Simulation summary

Formula; System; Method; Remark; Harmonic wavenumber [cm-1]
otherwise hydrogen-saturated 2×1 silicon (001) surface; "band of the umbrella of SiH3 bonded to Ge (mixed with the umbrella of SiH3 bonded to Si; one mode per cell) at the reacting site after the step Si2H6(g) → SiH3* + SiH3* (at neighbouring atoms of two dimers in one row (bare Si and bare Ge)), cell area 2.4 nm²"; PBEsol; the product may have lower forms; 793